Calculations on P substituting for C in TiTaC2 in R-3m (1 in 14) with SCAN (remark: doubtful: it includes the strain energy of another functional's geometry) yield a substitution energy of 1.62 eV.

Calculations on Lu incorporated on the La sublattice (Lu_La) in LaBC in I4mm, No. 107 (sublattice concentration 1/8) with rev-vdW-DF2 yield a substitution energy of -0.26 eV.

Calculations on Sb incorporated on the S sublattice (Sb_S) (next to 3 Hf) in HfZrS4 (hafnium zirconium sulfide) in P-3m1, No. 164 (sublattice concentration 1/16) with r²SCAN+D3(BJ) yield a substitution energy of 3.59 eV.

Calculations on Ge substituting for In (site 3 of 3) in In3GaO6 in R3 (1 in 12) with AM05 (remark: doubtful: it includes the strain energy of another functional's geometry) yield a substitution energy of 0.72 eV.

Calculations on N incorporated on the Ge sublattice (N_Ge) in Si4Ge3C in P-43m, No. 215 (sublattice concentration 1/12) with MACE-MPA-0 (machine-learned potential) yield a substitution energy of -0.17 eV.

Calculations on Cd incorporated on the Sc sublattice (Cd_Sc) in ScIn3O6 (scandium indium oxide) in R3, No. 146 (sublattice concentration 1/4) with MACE-MPA-0 (machine-learned potential) yield a substitution energy of 6.72 eV.

Calculations on Ge incorporated on the Si sublattice (Ge_Si) (10-fold site) in CoNiSi4 (cobalt nickel silicide) in R-3m, No. 166 (sublattice concentration 1/16) with rSCAN (remark: doubtful: it includes the strain energy of another functional's geometry) yield a substitution energy of 0.77 eV.

With DFT-PBEsol, we obtain for C incorporated on the N sublattice (C_N) (site 4 of 4) in Ge2HfN4 in Cc, No. 9 (sublattice concentration 1/16) a substitution energy of 2.52 eV.

Calculations on Al incorporated on the Si sublattice (Al_Si) in zinc silicon nitride in P3m1, No. 156 (+1.2% biaxial strain in the (0001) plane (indexed on the ordered cell), 1 in 9) with DFT (LDA) (remark: doubtful: it includes the strain energy of another functional's geometry) yield a substitution energy of -0.89 eV.

Calculations on a substitutional Sn impurity (Sn_Si) in diamond cubic elemental silicon in Fd-3m, No. 227 (sublattice concentration 1/54) with DFT-PBEsol yield a substitution energy of 0.63 eV.

Calculations on Se incorporated on the N sublattice (Se_N) (site 2 of 2) in Hf5C2N3 in C2/m, No. 12 (sublattice concentration 1/9) with rSCAN (remark: doubtful: it includes the strain energy of another functional's geometry) yield a substitution energy of 4.07 eV.

Calculations on Pb incorporated on the Bi sublattice (Pb_Bi) in a sheet of BiSbSeTe2 (sublattice concentration 1/4) with DFT-r2SCAN (remark: doubtful: it includes the strain energy of another functional's geometry) yield a substitution energy of 0.35 eV.

With DFT-PBE, we obtain for Te incorporated on the Sb sublattice (Te_Sb) in In4PAs2Sb in R3m, No. 160 (sublattice concentration 1/4) (remark: doubtful: it includes the strain energy of another functional's geometry) a substitution energy of -0.58 eV.

Calculations on Ge incorporated on the Ga sublattice (Ge_Ga) in indium gallium zinc oxide in R3m, No. 160 (sublattice concentration 1/4) with MACE-MPA-0 (machine-learned potential) yield a substitution energy of 1.15 eV.

Calculations on W substituting for Nb in TaNbO5 in P2/m (1 in 4) with DFT-PBEsol (remark: doubtful) yield a substitution energy of 2.31 eV.

With PBE+D3(BJ), we obtain for P substituting for Te in Ga2TeSe in P-6m2 (1 in 8) a substitution energy of 0.72 eV.

With PET-OMAD-S (machine-learned potential), we obtain for Cd incorporated on the Al sublattice (Cd_Al) (14-fold site) in Ir-Cu-Al compound IrCu2Al3 in C2/m, No. 12 (sublattice concentration 1/12) a substitution energy of 0.81 eV.

With DFT-PBE, we obtain for S substituting for Sb (site 2 of 2) in Ga4Sb3Bi in P-4m2 (1 in 12) (remark: doubtful) a substitution energy of -0.09 eV.

Calculations on boron at the zinc position in ordered Cd0.5Zn0.5Te in No. 160 (1 out of 7) with PET-OMAD-S (machine-learned potential) yield a substitution energy of 2.83 eV.

With vdW-DF-cx, we obtain for Sb substituting for Sn in SnSiO4 in Cmmm (1 in 4) (remark: doubtful: it includes the strain energy of another functional's geometry) a substitution energy of 2.21 eV.

Calculations on Pb incorporated on the Ga sublattice (Pb_Ga) in spinel cadmium gallium oxide (sublattice concentration 1/8) with DFT (LDA) (remark: doubtful: it includes the strain energy of another functional's geometry) yield a substitution energy of 3.37 eV.

With SevenNet-l3i5 (machine-learned potential), we obtain for Al substituting for Sn in SnSi5C6 in P3m1 (1 in 4) a substitution energy of -2.62 eV.

With PBEsol+D3(BJ), we obtain for Cd substituting for In in zinc-blende InP in F-43m (1 in 16) (remark: doubtful: it includes the strain energy of another functional's geometry) a substitution energy of 0.97 eV.

Calculations on Ga incorporated on the Zn sublattice (Ga_Zn) (site 3 of 3) in Hg3Zn3S5Se in P3m1, No. 156 (sublattice concentration 1/9) with DFT (LDA) (remark: doubtful: it includes the strain energy of another functional's geometry) yield a substitution energy of 0.85 eV.